crystal	symmetry	case	method	electron band mass [m0]
yttrium lutetium aluminum oxide (YLuAl2O6)	#164	under uniaxial strain of +3.6% in the [0001] direction	SCAN	0.39